Calculated properties

compound; symmetry; theory; remark; mixing enthalpy with respect to P-3m1 Rb2Sb2Al2O7 and P-3m1 Rb2Bi2Al2O7 [meV atom⁻¹]
Rb2BiSbAl2O7; P3m1; DFT-r2SCAN; doubtful: it includes the strain energy of another functional's geometry; -1.190